First-principles data

YAuBi2 (P4/mmm), Pb substituting for Bi, 1 in 16
functional: PBEsol
energy of substitution: 0.11 eV

NbRh$_{4}$Al$_{5}$ (P4/mmm, No. 123), Nb-site Ti, substituted fraction x = 1/4
functional: MACE-MPA-0 (machine-learned potential)
energy of substitution: -0.22 eV

ordered Mg$_{0.75}$Cd$_{0.25}$Te (P-4m2, No. 115), Te-site I (next to 2 Cd and 2 Mg), substituted fraction x = 1/16
functional: PET-OMat-S (machine-learned potential)
energy of substitution: 0.41 eV

FeCo$_{3}$Ga$_{2}$ (P4/mmm, No. 123), Fe-site Mn, substituted fraction x = 1/4
functional: MACE-MPA-0 (machine-learned potential)
energy of substitution: -0.03 eV

SrAuAg (Pnma, No. 62), Sr-site La, substituted fraction x = 1/8
functional: MS1
remark: doubtful: it includes the strain energy of another functional's geometry
energy of substitution: -0.18 eV

Y-Mn-Ga-Sn compound YMn6Ga2Sn4 (P6/mmm, No. 191), substitutional lead on the tin site (8-fold site), 1 in every 12 substituted
functional: r2SCAN
remark: doubtful: it includes the strain energy of another functional's geometry
energy of substitution: 0.63 eV

La$_{3}$TiBi$_{5}$ (P6$_{3}$/mcm, No. 193), La-site Sc, substituted fraction x = 1/12
functional: r2SCAN
energy of substitution: 1.56 eV

La$_{2}$FePdO$_{6}$ (R-3, No. 148), Pd-site Ni, substituted fraction x = 1/4
functional: HSE06
remark: not the ground state; doubtful: the cells may differ in a second way, such as a distortion that only some of them made, so their differences needn't come from the stated change
energy of substitution: -3.55 eV

C15 Laves phase TaV$_{2}$, Ta-site Mg, substituted fraction x = 1/8
functional: HSE06
energy of substitution: 2.29 eV

HfCoSi (Pnma, No. 62), Co-site Bi, substituted fraction x = 1/8
functional: r2SCAN
energy of substitution: 4.35 eV

AsS (C2/m), Br substituting for S, 1 in 24
functional: rVV10
energy of substitution: 0.64 eV

SrSi2-type barium disilicide, Si-site S, substituted fraction x = 1/32
functional: PET-OMat-S (machine-learned potential)
energy of substitution: -1.11 eV

PbTiO3 (C2/c), Sn substituting for Pb (site 2 of 2), 1 in 8
functional: LDA
remark: doubtful: it includes the strain energy of another functional's geometry
energy of substitution: -0.13 eV

Au7Ag5 (C2/m), Zn substituting for Ag (next to 5 Ag and 7 Au), 1 in 15
functional: HSE06
energy of substitution: -0.37 eV

RuB2 (Pmmn), Mg substituting for Ru, 1 in 8
functional: PBEsol
energy of substitution: 2.61 eV

half-Heusler HfRhAs (F-43m, No. 216), Hf-site Sc, substituted fraction x = 1/8
functional: rSCAN
remark: doubtful: it includes the strain energy of another functional's geometry
energy of substitution: 0.08 eV

In4Ga3As3Sb4 (P1), P substituting for As (next to 4 In), 1 in 6
functional: PET-MAD-S 1.6 (machine-learned potential)
energy of substitution: 0.07 eV

4H-tin(IV) sulfide, Sn-site Be, substituted fraction x = 1/8
functional: rVV10
energy of substitution: 0.40 eV

Y$_{2}$Sc$_{3}$In$_{3}$N$_{8}$ (C2/m, No. 12), Y-site Pb, substituted fraction x = 1/4
functional: HSE06
energy of substitution: 7.17 eV

Ca$_{2}$RuIrSn$_{4}$ (Amm2, No. 38), Ir-site Ag, substituted fraction x = 1/4
functional: PBEsol
energy of substitution: 0.76 eV

Rb$_{2}$Cu$_{2}$STe (Amm2, No. 38), S-site Sb, substituted fraction x = 1/6
functional: HSE06
energy of substitution: 2.41 eV

Cr3Si-type Nb$_{3}$Si, Nb-site Ni, substituted fraction x = 1/24
functional: r2SCAN
energy of substitution: 0.02 eV

CdHg$_{5}$Te$_{6}$ (P1, No. 1), Hg-site Zn (site 3 of 5), substituted fraction x = 1/10
functional: r²SCAN+D3(BJ)-ATM
energy of substitution: -0.63 eV

MoPt6Pd (P4/mmm), Ga substituting for Pt (next to 4 Pd and 8 Pt), 1 in 24
functional: vdW-DF3-opt1
energy of substitution: -1.12 eV